Computed values

1. Hf3Nb5C2N6 (Amm2), +2% biaxial strain in the (001) plane: PET-OMAD-S (machine-learned potential) volume 11.3 Å^3/atom